HSE03+SOC run on ScMo₅ (Cmmm) finished: atomic volume = 16.0 Å3/atom